Calculations on rhombohedral ZnAl3 (R-3m) with DFT (r2SCAN) yield a reflectance at 450 nm of 89 %, a reflectance at 550 nm of 88 %, a reflectance at 633 nm of 85 % and a reflectance at 650 nm of 84 %.

With r2SCAN+rVV10, we obtain for orthorhombic Ba4PAt3 (Cmmm) a reflectance at 450 nm of 15 %, a reflectance at 550 nm of 14 %, a reflectance at 633 nm of 7 % and a reflectance at 650 nm of 6 %.

With DFT (r2SCAN), we obtain for orthorhombic Nb4ZnC2 (Cmcm) a reflectance at 450 nm of 48 %, a reflectance at 550 nm of 49 %, a reflectance at 633 nm of 53 % and a reflectance at 650 nm of 53 %.

Calculations on tetragonal MnPt6Al (P4/mmm) with DFT (r2SCAN) yield a reflectance at 450 nm of 63 %, a reflectance at 550 nm of 58 %, a reflectance at 633 nm of 58 % and a reflectance at 650 nm of 59 %.

Calculations on trigonal MgAg2ZnAl (P3m1) with DFT (r2SCAN) yield a reflectance at 450 nm of 59 %, a reflectance at 550 nm of 56 %, a reflectance at 633 nm of 46 % and a reflectance at 650 nm of 44 %.

With DFT (r2SCAN), we obtain for monoclinic Y2Nb2C3 (C2/m) a reflectance at 450 nm of 38 %, a reflectance at 550 nm of 40 %, a reflectance at 633 nm of 48 % and a reflectance at 650 nm of 48 %.

Calculations on tetragonal HfAuAl2 (P4/mmm) with DFT (r2SCAN) yield a reflectance at 450 nm of 48 %, a reflectance at 550 nm of 50 %, a reflectance at 633 nm of 51 % and a reflectance at 650 nm of 52 %.

With DFT (r2SCAN), we obtain for orthorhombic MgIr2Si (Cmcm) a reflectance at 450 nm of 48 %, a reflectance at 550 nm of 46 %, a reflectance at 633 nm of 42 % and a reflectance at 650 nm of 45 %.

Calculations on cubic CaLaInGa (F-43m) with DFT (r2SCAN) yield a reflectance at 450 nm of 67 %, a reflectance at 550 nm of 69 %, a reflectance at 633 nm of 62 % and a reflectance at 650 nm of 60 %.

Calculations on tetragonal ordered Zr0.5Ti0.5CuGe2 (P4mm) with DFT (r2SCAN) yield a reflectance at 450 nm of 51 %, a reflectance at 550 nm of 56 %, a reflectance at 633 nm of 54 % and a reflectance at 650 nm of 54 %.

With DFT (r2SCAN), we obtain for cubic Pd2ZrIn (Fm-3m) a reflectance at 450 nm of 36 %, a reflectance at 550 nm of 42 %, a reflectance at 633 nm of 36 % and a reflectance at 650 nm of 36 %.

With DFT (r2SCAN), we obtain for tetragonal La2Ni4BiSb3 (P-4m2) a reflectance at 450 nm of 41 %, a reflectance at 550 nm of 48 %, a reflectance at 633 nm of 50 % and a reflectance at 650 nm of 50 %.